[PET-OMat-S (machine-learned potential)] Fe8PtNi (space group P3m1, No. 156): ΔHf = 0.07 eV/atom
[rVV10] C4H10N4S2 (space group P2_1/c, No. 14): average volume per atom = 9.8 Å^3/atom
[DFT-HSE06] α-PbO2 (space group Pbcn, No. 60), ε_[100] = -1.6%, uniaxial: calculated lowest direct bandgap = 0.179 eV
[MACE-MPA-0 (machine-learned potential)] Sc5TiRu8In2 (space group P2/m) (remark: without LO-TO splitting): highest-frequency Γ mode without LO–TO splitting = 242 1/cm
[DFT-PBEsol] MgCdZn4Se6 (space group P3m1): lowest zone-center optical phonon frequency (negative if imaginary) = 25.92 1/cm
[DFT-r2SCAN] WSn2 (space group Fddd), on the lattice of CrSn2: density of states N(E) averaged over approximately EF ± 0.4 eV = 0.373 states/eV per atom
[rev-vdW-DF2] ZrSn2S4Se2 (space group Cm, No. 8), ε_[010] = +1.6%, uniaxial: electron effective mass = 0.47 mₑ
[DFT-r2SCAN] Ta2Ge (space group I4/mcm, No. 140): average volume per atom = 16.7 Å^3/atom
[optB86b-vdW] Y3AlO6 (space group R3, No. 146), at 9 gigapascals: calculated band gap Eg = 4.68 eV
[rigid-ion Morse (force field)] BaAl2ZrO6 (space group R32, No. 155): average volume per atom = 10.9 Å^3/atom
[DFT-r2SCAN] In3GaBSb5 (space group R3m, No. 160), ε_[0001] = -2%, uniaxial: density of states N(E) averaged over approximately EF ± 0.2 eV = 0.074 states/eV per atom, E_strain = 3.753 meV/atom, longitudinal stress in uniaxial tension (+) or compression (−) = -1.920 GPa
[BEEF-vdW] PdPtNi2Si4 (space group P1, No. 1), P1-ordered, unlike-pair fraction 67% (remark: doubtful: it includes the strain energy of another functional's geometry): energy relative to the Pm ordering = -1.962 meV/atom
[SevenNet-l3i5 (machine-learned potential)] FeCu3 (space group I4/mmm) (remark: without LO-TO splitting): highest-frequency Γ mode without LO–TO splitting = 234 1/cm
[DFT-r2SCAN] Y4AlAs5 (space group I4/m): average volume per atom = 23.6 Å^3/atom
[DFT-PBEsol] Ag2ZnSiS2Se2 (space group C2, No. 5): orientationally averaged effective hole mass (harmonic average) = 0.985 mₑ
[r2SCAN+rVV10] Ti2Co2SiGe (space group Pm, No. 6), Pm-ordered, unlike-pair fraction 42% (remark: doubtful: it includes the strain energy of another functional's geometry): configurational energy relative to the ordered Pmc21 structure containing 25% unlike pairs = 0.034 meV/atom
[BLYP] Pt2Al3 (space group P-3m1, No. 164), ε_[11-20] = +2%, uniaxial: density of states N(E) averaged over approximately EF ± 0.2 eV = 0.178 states/eV per atom
[DFT-PBEsol] CaNi2GeSi (space group P4/nmm) (remark: doubtful): C12 = 60.92 GPa
[DFT-PBEsol] Ag2HgSnSe3Te (space group Cm, No. 8) (remark: without LO-TO splitting): highest-frequency Γ mode without LO–TO splitting = 216 1/cm
[DFT-r2SCAN] Y4SeTe5 (space group C2/m, No. 12): ΔHf = -1.70 eV/atom
[DFT-HSE06] YPt2Ge2 (space group P4/nmm, No. 129), at 9 gigapascals: calculated band gap Eg = 0.00 eV
[DFT-PBEsol] K2MnGeF6 (space group R-3, No. 148), -2% isotropic strain within the (0001) plane: largest single-site spin moment (m_max) = 4.498 Bohr magnetons, E_strain = 3.986 meV/atom, average in-plane normal stress (+ tensile, − compressive) = -1.821 GPa
[DFT-PBEsol] Sc2AsSb (space group R-3m): average volume per atom = 22.1 Å^3/atom
[MACE-MPA-0 (machine-learned potential)] RuPt8 (space group I4/mmm): C44 = 95.03 GPa, νH = 0.370, longitudinal sound velocity vl (polycrystalline) = 4.221 km s⁻¹, shear sound speed (polycrystalline) = 1.917 km s⁻¹, θD from the mean sound velocity = 258.3 K